Computed values

At the TM level, ordered ScNbSn0.5Ge0.5 (Imma, orthorhombic) shows a density of electronic states g(E) within roughly 0.4 eV on either side of the Fermi level of 0.764 states/eV per atom.

According to r2SCAN+rVV10, ordered NbMoS0.5Se3.5 (P3m1, trigonal) has a density of electronic states g(E) within roughly 0.4 eV on either side of the Fermi level of 0.381 states/eV per atom.

At the r²SCAN level, Hf6W3PdAu2 (Cmmm, orthorhombic) shows a density of electronic states g(E) within roughly 0.4 eV on either side of the Fermi level of 0.712 states/eV per atom, a highest phonon frequency at q = 0 for the cell used in the calculation of 169.2 1/cm and a Hf2WPd–Hf2WAu mixing energy (P4/mmm endmembers as reference) of 4.120 meV per atom.

According to HSE06, Y2Sc (Cmcm, orthorhombic) (lattice parameters set to La2Sc values) has a density of electronic states g(E) within roughly 0.4 eV on either side of the Fermi level of 1.560 states/eV per atom.

At the rMS-RPBEl level, Ti2TaMoNb2C6 (C2) shows a density of electronic states g(E) within roughly 0.4 eV on either side of the Fermi level of 0.331 states/eV per atom.

At the HSE12s level, LaHfGe (Fmmm, orthorhombic) shows a density of electronic states g(E) within roughly 0.4 eV on either side of the Fermi level of 1.010 states/eV per atom.

At the PBEsol level, Ga7N5As2 (R3m, rhombohedral) shows a density of electronic states g(E) within roughly 0.4 eV on either side of the Fermi level of 0.141 states/eV per atom.

According to HSE06, Pt3AuAl8 (Pm-3m, cubic) has a density of electronic states g(E) within roughly 0.4 eV on either side of the Fermi level of 0.322 states/eV per atom.

According to BEEF-vdW, La4AuAl (P4/mmm) has a density of electronic states g(E) within roughly 0.4 eV on either side of the Fermi level of 1.302 states/eV per atom.

According to r²SCAN, PtNiAgAl3 (P4mm, tetragonal) has a density of electronic states g(E) within roughly 0.4 eV on either side of the Fermi level of 0.304 states/eV per atom.

According to PBEsol, ordered Hf2Ta0.5Nb0.5C3 (C2/m, monoclinic) has a density of electronic states g(E) within roughly 0.4 eV on either side of the Fermi level of 0.247 states/eV per atom, a polycrystalline shear modulus in the Voigt-Reuss-Hill approximation of 208.9 GPa, a Young's modulus (Voigt–Reuss–Hill average) of 500.9 GPa, a polycrystalline Poisson's ratio ν (Hill average) of 0.199, a polycrystalline longitudinal sound velocity of 6.675 km s⁻¹ and an aggregate shear-wave velocity V_S of 4.094 km s⁻¹.

According to HSE06, LuScIn4S8 (C2/m, monoclinic) (-1% equibiaxial strain in (010)) has a density of electronic states g(E) within roughly 0.4 eV on either side of the Fermi level of 0.336 states/eV per atom, an energy relative to the unstrained structure of 1.026 meV per atom and a direction-averaged in-plane stress σ_ip (positive for tension) of -0.745 GPa.

According to AM05, Ti4CoCuAl4 (Amm2, orthorhombic) has a density of electronic states g(E) within roughly 0.4 eV on either side of the Fermi level of 0.820 states/eV per atom.

At the r²SCAN level, Y2Rh2PbSi (Imma, orthorhombic) shows a density of electronic states g(E) within roughly 0.4 eV on either side of the Fermi level of 0.663 states/eV per atom, a highest phonon frequency at q = 0 for the cell used in the calculation of 309.0 1/cm and an YRhSi–YRhPb mixing energy (P4/nmm endmembers as reference) of 59.16 meV per atom.

At the r²SCAN level, La6CuAuGa4 (I4/mmm, tetragonal) shows a density of electronic states g(E) within roughly 0.4 eV on either side of the Fermi level of 0.778 states/eV per atom, a highest phonon frequency at q = 0 for the cell used in the calculation of 149.3 1/cm and a La3AuGa2–La3CuGa2 mixing energy (P4/mmm endmembers as reference) of 2.738 meV per atom.

At the OFR2 level, W2SiC (Imm2, orthorhombic) shows a density of electronic states g(E) within roughly 0.4 eV on either side of the Fermi level of 0.282 states/eV per atom and a WC–WSi mixing energy (P-6m2 endmembers as reference) of 386.2 meV per atom.